Crystal & Space group & System & Theory & Remark & Enthalpy of formation [eV/atom] & measured \\
\hline
Cd₃Cr₄O₆F₆ & I-43m & - & PBE+U & - & -1.9 & - \\
IrNi3Si4 & Cc & - & GGA-PBEsol & - & -0.6 & - \\
GaAl₂As₂Sb & P3m1 & - & PET-OMAD-S (machine-learned potential) & - & -0.3 & - \\
HfZr3O8 & I-42m & - & GGA-PBEsol & - & -3.5 & - \\
Na4AgCl5 & Immm & - & PW91 & doubtful: it includes the strain energy of another functional's geometry & -1.6 & - \\
ordered PbGe₀.₅Sn₀.₅ & R3m & - & GGA-PBEsol & - & 0.2 & - \\
Ba₄Sb₃ & I-43d & - & r²SCAN & - & -1.3 & - \\
HfTaNb₂C₄ & Cmmm & - & GGA-PBEsol & doubtful: it includes the strain energy of another functional's geometry & -0.8 & - \\
ordered PbZr₀.₅Ti₀.₅O₃ & P4/mmm & - & GGA-PBEsol & - & -2.4 & - \\
Zr3C & R-3c & - & r²SCAN & - & -0.5 & - \\
Nd₂ZnTiO₆ & P4/mmm & - & MACE-MPA-0 (machine-learned potential) & - & -2.9 & - \\
Ru₄Rh₂CoIrAl₈ & Cmmm & - & SevenNet-l3i5 (machine-learned potential) & - & -0.8 & - \\
La₃YO₆ & Cm & - & WC & doubtful: it includes the strain energy of another functional's geometry & -3.5 & - \\
HfPt₅ & F-43m & - & LAK & doubtful: it includes the strain energy of another functional's geometry & -0.6 & - \\
VNbTe4 & P-6m2 & - & PBE+D3(BJ) & - & -0.4 & - \\
TiRhAl₂ & I4/mmm & - & LDA & doubtful: it includes the strain energy of another functional's geometry & -0.6 & - \\
Sn2Sb2O5 & P-3m1 & - & LDA & - & -0.9 & - \\
SnGeSb2Te5 & P1 & P1 order with 56% unlike pairs & GGA-PBEsol & - & -0.1 & - \\
Sc₃FeC₄ & Immm & - & PET-OMat-S (machine-learned potential) & - & -0.5 & - \\
Ag₃BiS₃ & R3c & - & GGA-PBE & - & -0.1 & - \\
ordered In₀.₂₅Sc₀.₂₅Al₀.₅N & P3m1 & - & GGA-PBE & - & -1.0 & - \\
ordered SrZr₀.₅Ti₀.₅O₃ & Amm2 & relaxed from the Cm phase & GGA-PBE & - & -3.2 & - \\
cubic BAs & F-43m & - & GGA-PBE & - & 0.0 & - \\
SnWTe₈ & P422 & - & optB88-vdW & - & 0.1 & - \\
YSc2In2N5 & Cmmm & - & GGA-PBEsol & doubtful: it includes the strain energy of another functional's geometry & -1.1 & - \\
HgBr & I4/mmm & - & r2SCAN+D3(BJ) & - & -0.6 & formation enthalpy -206.7 kJ/mol for Hg2Br2 (298 K) \\
Mg₃Zn₂CdSe₆ & P31m & - & MACE-MPA-0 (machine-learned potential) & - & -1.0 & - \\
Mn₃C & Pnma & - & GGA-PBEsol & - & -0.2 & formation enthalpy -15.07 kJ/mol \\
ordered InSe₀.₅S₀.₅ & P2₁/m & - & LDA & - & -0.6 & - \\
ZrTa2IrSi4 & Pm & - & PET-OMat-S (machine-learned potential) & - & -0.5 & - \\
ordered Ba₀.₅Ca₀.₅ZrO₃ & P4/mmm & - & GGA-PBEsol & doubtful: it includes the strain energy of another functional's geometry & -3.3 & - \\
AuCuSb & P4/nmm & - & vdW-DF2 & doubtful: it includes the strain energy of another functional's geometry & 0.4 & - \\